{"formula": "La₂AsS", "sg": "R-3m", "xc": "r2SCAN+rVV10", "size of the As NMR quadrupolar coupling C_Q [MHz]": 9.19, "highest NQR transition frequency for As [MHz]": 4.60, "zz component of the S electric-field-gradient tensor in its principal axis system [×10²¹ V/m²]": -0.81, "(V_xx − V_yy)/V_zz at the S site": 0.00, "size of the S NMR quadrupolar coupling C_Q [MHz]": 1.36, "highest NQR transition frequency for S [MHz]": 0.679}
{"formula": "KZn2(BO3)Br2", "sg": "R32", "xc": "r2SCAN meta-GGA", "size of the Zn NMR quadrupolar coupling C_Q [MHz]": 4.96, "highest NQR transition frequency for Zn [MHz]": 1.49, "zz component of the B electric-field-gradient tensor in its principal axis system [×10²¹ V/m²]": 2.56, "(V_xx − V_yy)/V_zz at the B site": 0.00, "size of the B NMR quadrupolar coupling C_Q [MHz]": 2.51, "highest NQR transition frequency for B [MHz]": 1.25}
{"formula": "TaNi2Ru", "sg": "P4/mmm", "xc": "r2SCAN meta-GGA", "size of the Ni NMR quadrupolar coupling C_Q [MHz]": 9.63, "highest NQR transition frequency for Ni [MHz]": 4.82, "zz component of the Ru electric-field-gradient tensor in its principal axis system [×10²¹ V/m²]": -6.99, "(V_xx − V_yy)/V_zz at the Ru site": 0.00, "size of the Ru NMR quadrupolar coupling C_Q [MHz]": 77.8, "highest NQR transition frequency for Ru [MHz]": 23.3}
{"formula": "NiPt₅Al₂", "sg": "Pbam", "xc": "r2SCAN meta-GGA", "size of the Al NMR quadrupolar coupling C_Q [MHz]": 2.38, "highest NQR transition frequency for Al [MHz]": 0.683}
{"formula": "ScNiZn₄", "sg": "C2/m", "xc": "r2SCAN meta-GGA", "size of the Ni NMR quadrupolar coupling C_Q [MHz]": 7.23, "highest NQR transition frequency for Ni [MHz]": 3.91}
{"formula": "HfNbMo", "sg": "Imma", "xc": "r2SCAN meta-GGA", "size of the Nb NMR quadrupolar coupling C_Q [MHz]": 22.2, "highest NQR transition frequency for Nb [MHz]": 3.68, "zz component of the Mo electric-field-gradient tensor in its principal axis system [×10²¹ V/m²]": 6.69, "(V_xx − V_yy)/V_zz at the Mo site": 0.18, "size of the Mo NMR quadrupolar coupling C_Q [MHz]": 3.56, "highest NQR transition frequency for Mo [MHz]": 1.06}
{"formula": "Li₂SrCoO₄", "sg": "I-42m", "xc": "r2SCAN+U", "size of the Sr NMR quadrupolar coupling C_Q [MHz]": 5.65, "highest NQR transition frequency for Sr [MHz]": 0.942, "zz component of the Co electric-field-gradient tensor in its principal axis system [×10²¹ V/m²]": -0.99, "(V_xx − V_yy)/V_zz at the Co site": 0.00, "size of the Co NMR quadrupolar coupling C_Q [MHz]": 10.1, "highest NQR transition frequency for Co [MHz]": 2.16}
{"formula": "Rb₃TaTeSe₃", "sg": "R3m", "xc": "r2SCAN+rVV10", "size of the Ta NMR quadrupolar coupling C_Q [MHz]": 266, "highest NQR transition frequency for Ta [MHz]": 56.9, "zz component of the Te electric-field-gradient tensor in its principal axis system [×10²¹ V/m²]": 11.6, "(V_xx − V_yy)/V_zz at the Te site": 0.00, "zz component of the Se electric-field-gradient tensor in its principal axis system [×10²¹ V/m²]": 3.23, "(V_xx − V_yy)/V_zz at the Se site": 0.18}
{"formula": "Sc₂InGe", "sg": "P2₁/m", "xc": "r2SCAN meta-GGA", "size of the Ge NMR quadrupolar coupling C_Q [MHz]": 27.0, "highest NQR transition frequency for Ge [MHz]": 4.47}
{"formula": "SrAu₆Ge₄", "sg": "I-42m", "xc": "r2SCAN meta-GGA", "size of the Ge NMR quadrupolar coupling C_Q [MHz]": 25.4, "highest NQR transition frequency for Ge [MHz]": 3.92}
{"formula": "Sr4Sb3", "sg": "I-43d", "xc": "r2SCAN+rVV10", "size of the Sb NMR quadrupolar coupling C_Q [MHz]": 61.9, "highest NQR transition frequency for Sb [MHz]": 18.6}
{"formula": "RbLiSiAs₂", "sg": "C2/m", "xc": "r2SCAN+rVV10", "size of the Li NMR quadrupolar coupling C_Q [MHz]": 0.079, "highest NQR transition frequency for Li [MHz]": 0.040, "zz component of the Si electric-field-gradient tensor in its principal axis system [×10²¹ V/m²]": -0.44, "(V_xx − V_yy)/V_zz at the Si site": 0.12}
{"formula": "LaSc₂Ni₉", "sg": "P6₃/mmc", "xc": "r2SCAN meta-GGA", "size of the Sc NMR quadrupolar coupling C_Q [MHz]": 4.00, "highest NQR transition frequency for Sc [MHz]": 0.856}
{"formula": "Zn₆GaAl₁₂", "sg": "R-3", "xc": "r2SCAN meta-GGA", "size of the Ga NMR quadrupolar coupling C_Q [MHz]": 5.01, "highest NQR transition frequency for Ga [MHz]": 2.50}
{"formula": "Sc₃GaAl₂", "sg": "P4/mmm", "xc": "r2SCAN meta-GGA", "size of the Al NMR quadrupolar coupling C_Q [MHz]": 0.255, "highest NQR transition frequency for Al [MHz]": 0.077}
{"formula": "Sr₂NiRh₃Sb₄", "sg": "P-4m2", "xc": "r2SCAN meta-GGA", "size of the Ni NMR quadrupolar coupling C_Q [MHz]": 1.33, "highest NQR transition frequency for Ni [MHz]": 0.665}
{"formula": "TiNb2Pt", "sg": "P42/mmc", "xc": "r2SCAN meta-GGA", "size of the Nb NMR quadrupolar coupling C_Q [MHz]": 77.9, "highest NQR transition frequency for Nb [MHz]": 13.0}
{"formula": "RbMgFe₂Br₈", "sg": "P1", "xc": "r2SCAN+U+rVV10", "size of the Mg NMR quadrupolar coupling C_Q [MHz]": 1.29, "highest NQR transition frequency for Mg [MHz]": 0.372}
{"formula": "Y₆As₂P₃S", "sg": "C2/m", "xc": "r2SCAN meta-GGA", "size of the S NMR quadrupolar coupling C_Q [MHz]": 1.32, "highest NQR transition frequency for S [MHz]": 0.700}
{"formula": "CuGeSe₃", "sg": "C2/m", "xc": "r2SCAN+rVV10", "size of the Ge NMR quadrupolar coupling C_Q [MHz]": 7.66, "highest NQR transition frequency for Ge [MHz]": 1.27}
{"formula": "Ti₆MoGa", "sg": "P-6m2", "xc": "r2SCAN meta-GGA", "size of the Ga NMR quadrupolar coupling C_Q [MHz]": 7.28, "highest NQR transition frequency for Ga [MHz]": 3.64}
{"formula": "Ba2AsS3Cl", "sg": "Pnma", "xc": "r2SCAN+rVV10", "size of the Cl NMR quadrupolar coupling C_Q [MHz]": 4.32, "highest NQR transition frequency for Cl [MHz]": 2.16}
{"formula": "La₂IrPdC", "sg": "P4/mmm", "xc": "r2SCAN meta-GGA", "size of the Pd NMR quadrupolar coupling C_Q [MHz]": 29.2, "highest NQR transition frequency for Pd [MHz]": 8.77, "zz component of the C electric-field-gradient tensor in its principal axis system [×10²¹ V/m²]": -3.81, "(V_xx − V_yy)/V_zz at the C site": 0.00}
{"formula": "Ca2RhCuIn", "sg": "Imm2", "xc": "r2SCAN meta-GGA", "size of the In NMR quadrupolar coupling C_Q [MHz]": 300, "highest NQR transition frequency for In [MHz]": 49.4}